Computed values

According to DFT (r2SCAN), Cu2GeO5 (P-1) has a magnetic moment of 0.25 Bohr magnetons per atom.

At the DFT (r2SCAN) level, CaBe4CN2 (P4/mmm) shows a magnetic moment of 0.00 Bohr magnetons per atom.

At the DFT (r2SCAN) level, hexagonal Y2O3 (P63/mmc, hexagonal) shows a magnetic moment of 0.00 Bohr magnetons per atom.

According to DFT (r2SCAN), orthorhombic YFeO3 has a magnetic moment of 0.00 Bohr magnetons per atom.

According to r2SCAN+U, Ba4Ni5Si4O20 (C2/m) has a magnetic moment of 0.00 Bohr magnetons per atom.

According to DFT (r2SCAN), TiVSi4 (Amm2) has a magnetic moment of 0.00 Bohr magnetons per atom.

According to DFT (r2SCAN), triclinic Pd2InF7 (P-1, triclinic) (remark: the magnetic order is undecided) has a magnetic moment of 0.05 Bohr magnetons per atom.

According to DFT (r2SCAN), orthorhombic Mn2CrS3 (Ibam, orthorhombic) has a magnetic moment of 0.00 Bohr magnetons per atom.